Crystal  Symmetry  Functional  Remark  Number density of carriers of each sign without doping at room temperature [per cm³]  Number density of carriers of each sign without doping at 600 K [per cm³]  Number density of carriers of each sign without doping at 900 K [per cm³]
CaAgSb  Pnma  HSE06 with spin–orbit coupling  -  1.2e+16  8.9e+17  5e+18
BaNiC2  Amm2  r2SCAN with spin–orbit coupling  The undoped crystal's own electrons and holes change the coefficient by 10 μV/K or more up to 10¹⁸ per cm³ at 300 K, up to 10²⁰ at 600 K and up to 10²⁰ at 900 K, and the second set's often at heavier doping and lower temperature too. Those values, of which some even have their sign reversed, hang on the gap, and on giving electrons and holes the same relaxation time. r2SCAN usually makes a gap too narrow. HSE06 gives these bands a gap of 0.77 eV  1e+17  9.6e+18  5.9e+19